Computed values

Within PBEsol+D3, CuPt-ordered In2PAs [R3m, No. 160] is found to have a theoretical energy gap between occupied and unoccupied states of 0.000 eV. Within DFT-LDA, a S_Te center in HgZn3Se3Te [P3m1, No. 156] (1 in 4) is found to have a theoretical energy gap between occupied and unoccupied states of 0.000 eV. A Mo_Si center in hexagonal chromium disilicide (1 in 18) was studied in hybrid DFT (HSE06), where its theoretical energy gap between occupied and unoccupied states equals 0.000 eV. Within hybrid DFT (HSE06), a neutral v_Si center (site 1 of 3) in Sn4Ge3Si3 [Cm, No. 8] (30-atom cell) is found to have a theoretical energy gap between occupied and unoccupied states of 0.000 eV. A neutral H_i center in Al4As3Sb [I212121, No. 24] (32-atom cell) was studied in hybrid DFT (HSE06), where its theoretical energy gap between occupied and unoccupied states equals 0.000 eV. Within hybrid DFT (HSE06), a neutral v_P center (next to 4 Ga) in In2Ga3P3S3 [Pm, No. 6] (33-atom cell) is found to have a theoretical energy gap between occupied and unoccupied states of 0.000 eV. A neutral v_Si center (next to 1 Ge, 1 Si and 2 Sn) in Sn2Ge11Si3 [Pm, No. 6] (32-atom cell) was studied in DFT (PBEsol), where its theoretical energy gap between occupied and unoccupied states equals 0.000 eV. Within hybrid DFT (HSE06), a neutral As_i center in CrAsSe [Pca21, No. 29] (24-atom cell) (remark: doubtful: the moment doesn't fit the electron count, so bands are partly filled on this k-mesh) is found to have a theoretical energy gap between occupied and unoccupied states of 0.000 eV, a total spin moment m_s of the cell of 21.75 μ_B and a highest spin moment of any atom of 3.253 μ_B. A Ba_La center in LaSbP2 [Cm, No. 8] (11.1% Ba) was studied in hybrid DFT (HSE06), where its theoretical energy gap between occupied and unoccupied states equals 0.000 eV. A neutral Al_Ga center (site 3 of 3) in Ga3AlNAs3 [Pm, No. 6] (32-atom cell) was studied in hybrid DFT (HSE06), where its theoretical energy gap between occupied and unoccupied states equals 0.086 eV. A Li_Te center in α-tellurium(IV) oxide [P41212, No. 92] (6.25% Li) was studied in DD-r2SCANH, where its theoretical energy gap between occupied and unoccupied states equals 1.853 eV, its total spin moment m_s of the cell equals 1 μ_B and its highest spin moment of any atom equals 0.211 μ_B. Within DFT (PBEsol), RaIn2P2 [P63/mmc] is found to have a theoretical energy gap between occupied and unoccupied states of 0.000 eV. A Ta_Y center in yttrium vanadate [C2/c, No. 15] (1 in 4) was studied in hybrid DFT (HSE06), where its theoretical energy gap between occupied and unoccupied states equals 2.089 eV, its total spin moment m_s of the cell equals 2 μ_B and its highest spin moment of any atom equals 0.937 μ_B. A neutral Ti_i center in Hf3TiS4Se4 [P-3m1, No. 164] (36-atom cell) was studied in HSE06+D3(BJ), where its theoretical energy gap between occupied and unoccupied states equals 0.000 eV. Within hybrid DFT (HSE06), YPt2B [P3212, No. 153] is found to have a theoretical energy gap between occupied and unoccupied states of 0.000 eV. Sc2Cu2Hf2AsS7 [P21/m, No. 11] (middle pair) was studied in WC, where its theoretical energy gap between occupied and unoccupied states equals 0.000 eV. Ca2HgBr6 [C2/m, No. 12] was studied in rVV10, where its theoretical energy gap between occupied and unoccupied states equals 1.588 eV. A P_S center in K2CuVS4 [Fddd, No. 70] (1 in 16) was studied in DFT (r2SCAN), where its theoretical energy gap between occupied and unoccupied states equals 0.496 eV. Within hybrid DFT (HSE06), Ru substituting for In (next to 4 P) in In3Al3P5Sb [Pm] (1 in 6) (remark: doubtful: the moment doesn't fit the electron count, so bands are partly filled on this k-mesh) is found to have a theoretical energy gap between occupied and unoccupied states of 0.000 eV, a total spin moment m_s of the cell of 1.5 μ_B and a highest spin moment of any atom of 0.764 μ_B. A Fe_Zn center in hexagonal zinc telluride [P63mc, No. 186] (25% Fe) was studied in DFT-LDA (remark: doubtful: the moment doesn't fit the electron count, so bands are partly filled on this k-mesh), where its theoretical energy gap between occupied and unoccupied states equals 0.000 eV. Within PBEsol+U, a Ni_Ga center in AgGaGeSe4 [I-4, No. 82] (1 in 5) is found to have a theoretical energy gap between occupied and unoccupied states of 0.302 eV. F substituting for Cl (14-fold site) in YH6Cu3O6Cl3 [P-3m1] (1 in 6) was studied in hybrid DFT (HSE06) (remark: not the ground state), where its theoretical energy gap between occupied and unoccupied states equals 3.718 eV, its total spin moment m_s of the cell equals 6 μ_B and its highest spin moment of any atom equals 0.780 μ_B. An I_Se center in chalcopyrite silver selenogallate (1 in 16) was studied in DFT (PBEsol), where its theoretical energy gap between occupied and unoccupied states equals 0.000 eV. Within DFT (r2SCAN), a Hf_Mo center in rocksaline MgMoN2 (1 in 8) is found to have a theoretical energy gap between occupied and unoccupied states of 0.000 eV.